Calculated properties

r2SCAN+U+rVV10 gives F23 Li1 O1 V6 (space group P1) a V/N of 12 Å^3/atom.
r2SCAN+rVV10 gives β-rhenium dioxide a theoretical density of 11.68 g/cc, an E_compound − E_competing phases of -112 meV per atom and an energy of cohesion of 6.17 eV per atom. In experiments on it, the density is 11.4 g/cm³ (orthorhombic).